Co2Fe(0001) surface (P-3m1), 6.2-Å-thick slab
functional: GGA-PBE
surface energy: 2.17 J/m²

Cd3SeTe2 (P3m1), (11-20) surface, 4.6 Å film
functional: revPBE+D3
remark: doubtful: it includes the strain energy of another functional's geometry
surface energy: 0.37 J/m²

H-phase AlTi2N(11-20) surface, 6.0-Å-thick slab
functional: PET-OMat-S (machine-learned potential)
surface energy: 2.17 J/m²

β-molybdenum digermanide(101) surface, 12.4-Å-thick slab
functional: PET-OMat-S (machine-learned potential)
surface energy: 1.46 J/m²

cubic aluminium antimonide(110) surface, 19.8-Å-thick slab
functional: LDA
remark: doubtful: it includes the strain energy of another functional's geometry
surface energy: 0.70 J/m²

ZnHgSSe(11-20) surface (P3m1), 10.1-Å-thick slab
functional: GGA-PBEsol
surface energy: 0.21 J/m²

TiPtSi2 (Pmn21), (100) surface, 7.1 Å film
functional: GGA-PBE
surface energy: 1.29 J/m²

WNbO4(100) surface (P-42_1m), 9.9-Å-thick slab
functional: GGA-PBE
remark: doubtful: it includes the strain energy of another functional's geometry
surface energy: 1.13 J/m²